compound, space group, case, theory, remark, result
Bi4S3Te3, Cm, -, PET-MAD-S 1.6+D3(BJ) (machine-learned potential), -, shear modulus (Hill average) 18.22 GPa; Young's modulus (Hill average) 46.42 GPa; Poisson's ratio (Hill average) 0.274
CoPd2Ni, Cmmm, -, PET-OMat-S (machine-learned potential), -, shear modulus (Hill average) 74.91 GPa; Young's modulus (Hill average) 193.6 GPa; highest zone-centre vibration of the computed cell 244.0 cm⁻¹; Poisson's ratio (Hill average) 0.292; longitudinal speed of sound in a polycrystal 4.959 km/s; transverse speed of sound in a polycrystal 2.687 km/s
TaNb4N5, Amm2, -, DFT (PBE), doubtful: it includes the strain energy of another functional's geometry, formation energy -1.16 eV per atom
KNaMn2Fe2As4, Cmm2, -, DFT (PBEsol), -, density of states within about 0.4 eV of the Fermi level 0.658 states/eV per atom; spin polarisation near the Fermi level -31.29 %; largest spin moment on one atom 1.696 μB; energy of mixing from KMnFeAs2 and NaMnFeAs2 in the Cmme structure 9.288 meV/atom
HfZrSe4, R-3m, "(11-20) slab, 5.0 Å thick", DFT (PBEsol), -, mean distance to the nearest neighbour 2.614 Å; distance between the film's outermost nuclei 2.986 Å; shortest distance between two atoms 2.602 Å
AlB2, P6/mmm, "(11-20) surface, 10.5 Å film", DFT (LDA), -, density of states within about 0.2 eV of the Fermi level 0.168 states/eV per atom
In6P2SbAs3, Pm, -, SevenNet-l3i5 (machine-learned potential), -, volume 29.6 Å³ per atom
ZrTiC2, Pmmn, "(010) slab, 4.5 Å thick", DFT (PBE), doubtful: it includes the strain energy of another functional's geometry, surface energy 1.57 J/m²